DFT results

Task: estimate the rev-vdW-DF2 result for TaTiWMo5 (space group P42/mmc) (remark: doubtful: it includes the strain energy of another functional's geometry).
Answer: E_mix (ref. TaW2Mo5 and TaTi2Mo5, both P42/mmc) -31.90 meV per atom